First-principles data

Crystal  System  Method  Result
aqueous [TiCl5(H2O)]⁻  octahedral, singlet  ωB97M-V/SMD//B3LYP-D4 with no outer waters  lowest Wiberg bond order from Ti to Cl 0.75; highest Wiberg bond order from Ti to Cl 0.97; Wiberg bond order from Ti to water 0.28
[TiCl₂(H₂O)₄]+ in aqueous media  octahedral coordination, spin doublet  ωB97M-V/SMD//B3LYP-D4 with no outer waters  lowest Wiberg bond order from Ti to Cl 0.67; highest Wiberg bond order from Ti to Cl 0.83; lowest Wiberg bond order from Ti to water 0.30; highest Wiberg bond order from Ti to water 0.37